Calculated properties

Q: What does r²SCAN give for LaNi2SnSb (P4/nmm)?
A: The E$_f$ is -0.71 eV per atom.